First-principles data

free-standing (100) slab of tetragonal (P42/nmc) Hf0.5Zr0.5O2 with 8 cation layers, 1 NH-for-O substitution(s) per 37 Å² surface cell on each side, layer-by-layer Hf/Zr ordering, indices of the 3.6 × 3.6 × 5.2 Å bulk cell by r²SCAN+rVV10 (remark: not checked against measurements; it may have no barrier to the lower form; only metastable) => surface stress along the 5.18 Å cell edge (tensile positive) 1.56 N/m, diagonal component of the surface stress tensor perpendicular to the 5.18 Å lattice vector (tension taken as positive) 7.13 N/m, absolute off-diagonal component of the surface stress tensor, with one axis along the 5.18 Å cell edge 0.26 N/m